Calculated properties

HSE predicts that an O vacancy with added H near the interface of amorphous SiO2 on amorphous InGaZnO4 (5.6 Å into the amorphous SiO2 from interface 2) (remark: one site in one model; the passivant doesn't stay bonded at the defect; this method missed its lab check) has an ε(+3/+1) − E_VBM, a-InGaZnO4 of 1.90 eV.
HSE06 ΔSCF on r2SCAN+rVV10 geometries gives a C atom (in a molecule with no bond to the surface; bonded to 3 H and N; one of 4 alike) of intact adsorbed Zr(NEtMe)4 on CH3-functionalized a-SiO2 with 4.1 Si-CH3 sites per nm² (coverage 0.69 × 10¹⁴ cm⁻²) (remark: not checked against measurements; one small patch, and a learned potential made the glass) a ΔE_B(C 1s) referenced to the mean of 4 C atoms bonded to 3 H and N in gas-phase TEMAZ of -0.71 eV.
r²SCAN gives an O atom (bonded to 1 In and 3 Zn; 3.66 Å from the defect) at interstitial H (charge -1; as a hydroxyl; nearest metals Zn at 2.5 Å, Ga at 2.7 Å, Zn at 2.7 Å, In at 2.9 Å and In at 2.9 Å) in a-InGaZnO (In:Ga:Zn = 2:1:3) (remark: such values missed their lab check; a learned potential made the glass; it may ionize in a larger cell; metals trap two of the electrons, and in HSE06 such forms are almost never as stable as charge +1; includes a lasting rearrangement of the glass) a C_Q(¹⁷O) of -2.85 MHz and a η_Q of 0.69.
optB86b-vdW on r2SCAN geometries gives Pt_i diffusion in zirconium carbide in Fm-3m (remark: not checked against measurements) an activation energy for migration in three dimensions of 2.55 eV, a solution energy at the highest saddle point, relative to bulk Pt of 8.48 eV, a relative energy of the true interstitial configuration, referenced to the most stable configuration with the atom on a host site of 2.24 eV and an interstitial migration energy E_m along a path that never takes a substitutional site of 0.30 eV.
LAK with a full core hole on r2SCAN geometries gives an O atom (neighbours Ga at 1.88 Å (which has 3 O), In at 2.07 Å (5 O), In at 2.10 Å (6 O); 2.94 Å from the defect) at an O vacancy (charge 0; the missing O was bonded to 2 In, 1 Ga and 1 Zn; nearest metals Ga at 1.4 Å, In at 2.0 Å, In at 2.2 Å, Zn at 2.6 Å and Ga at 3.2 Å) in a-InGaZnO (In:Ga:Zn = 3:1:1) (broadened by 1 eV, energy scale aligned to the experimental peak of ZnO) (remark: not checked against measurements; a learned potential made the glass; it may ionize in a larger cell) a X-ray absorption cross-section σ at O K-edge peak 1 of 2 of 0.82 Mb and an oxygen K-edge photoabsorption cross section at peak 2 of 2 of 0.90 Mb.
r2SCAN+rVV10 predicts that GaN, layered hexagonal, buckling suppressed by constraint, cation-site dopants Be (8.33%) and Ti (8.33%) (no applied stress, one SQS realization with cell contents Ga40Be4Ti4N48) (remark: not checked against measurements) has an a-axis lattice parameter of 3.271 Å and a cell parameter c of 4.706 Å.
PBEsol on r2SCAN geometries predicts that V on Si's site in RuSi in Pm-3m (rich limits set by the pure elements or spontaneous vacancies, ignoring other compounds) (remark: not checked against measurements; the lone guest isn't fully relaxed; a moment differs between the k-meshes) has a defect formation energy of dissolved V, Ru-rich chemical potentials, bulk V reference of -0.13 eV and a defect formation energy of dissolved V, Si-rich chemical potentials, bulk V reference of 0.79 eV.
HSE gives an O vacancy near the interface of amorphous ZrO2 on amorphous Al2O3 (2.0 Å into the amorphous ZrO2 from interface 1, at a site bonded to 3 Zr, Fermi level at the VBM of amorphous ZrO2, against O2 molecules) (remark: one site in one model; not converged with the cell's size; not checked against measurements) a formation energy for a defect charge of -1 of 10.87 eV.
r²SCAN gives N on As's site next to interstitial H in zinc-blende GaAs in F-43m (net spin 1 μB at charge 0 and 0 μB at charge -1, in a metastable form at charge 0) (remark: from an extrapolated curve; such values missed their lab check) a reorganization energy in charge state 0, from the optimized geometry of charge state -1 of 0.76 eV.
a mean-field microkinetic model on r2SCAN+rVV10//rev-vdW-DF2 (worse than guessing on published processes) gives thermal-mode ALD of NiSi, step 1 Ni(CO)4, step 2 SiH3N(CH3)2, on the NiSi(111) growth surface with both Ni and Si in the terminating layer (doses: 10 Pa for 2 s then 100 Pa for 10 s, with 5 s purges) (remark: this model missed its lab check; growth from the precursor alone may be false; the model has no sink for the precursor's carbon, so any that stays limits growth; saturation is unsure, as dense layers rebuild the surface; no growth of NiSi, with solid C favoured; that may be false, as this functional puts deposition too far uphill) a net Ni deposition per ALD cycle at 100 °C of 0.00 atoms/nm² and a net Si deposition per ALD cycle at 100 °C of 0.018 atoms/nm².
r2SCAN+rVV10 predicts that RuO4 adsorbed on GaN(0001) with NH2 on 3/4 of the top Ga atoms and NH3 on the remaining 1/4 (adsorbed without dissociation, 0.95/nm²) (remark: the gap nearly closes, so it's sensitive to the cell and method; the slab has an unscreened polarization field) has a minimum nonbonded Ru(ads)···N(surf) distance of 3.18 Å and a largest Ru-O bond length change upon adsorption of 0.008 Å.
LAK on r2SCAN geometries gives cubic SrTiO3 (Pm-3m) doped with Mo on 3.7% of the Ti sites (6.2×10²⁰ cm⁻³) (periodic array of neutral dopants, at the undoped r2SCAN lattice, site symmetry 4/mmm, no spin-orbit coupling) (remark: not checked against measurements; another form is close in energy, and other methods may prefer it; one dopant per cell can't show mixed charge states) a host-band free-carrier density normalised to the dopant density of 0.00.